When Co_4 on low-temperature (α) cristobalite SiO2(101), 4.9 Cl·nm⁻² (lowest-energy isomer identified, without surface reaction) is calculated with HSE06+D3(BJ)//r2SCAN+rVV10 (remark: the same calculation in r2SCAN+rVV10 missed its lab check; may include a change of the surface itself; a lower flat form between the capping groups may have been missed; a much lower form may have been missed; rests on an intact structure that is metastable against reacting with the surface; the flat form may be barely stable, or a saddle), the per-atom atomization energy of the supported cluster, to free atoms and the bare surface is 1.27 eV and the ΔE of fission into supported clusters of size 2 and 2 is 1.28 eV.